PET-OMat-S (machine-learned potential) predicts that Cr3N (space group P-6m2) has a volume of 10 Å³ per atom.
PET-MAD-S 1.6 (machine-learned potential) predicts that Mg2PbS3 (space group P-3m1, #164) has a lowest optical phonon at the zone centre (negative if imaginary) of 67.30 cm⁻¹, a mean lattice thermal conductivity at 300 K of 2.359 W/(m K), a lattice thermal conductivity across the c axis at 300 K of 2.590 W/(m K), a lattice thermal conductivity along the c axis at 300 K of 1.896 W/(m K) and a mean lattice thermal conductivity at 300 K with a single isotope of each element of 2.375 W/(m K).